First-principles data

| Compound | Symmetry | System | Method | Result |
|---|---|---|---|---|
| Ta2Cr3CN4 | Amm2 | - | DFT (PBEsol) | density of states within about 0.2 eV of the Fermi energy 0.451 states/eV per atom; spin polarization P close to the Fermi level 0.48 %; maximum local spin moment 0.221 μ_B |
| Cd4SSeTe2 | Pm | +1.2% biaxial strain in the (001) plane | DFT (PBEsol) | distance from cadmium to the furthest atom in its first coordination sphere 2.835 Å; strain perpendicular to the (001) plane -1.317 % |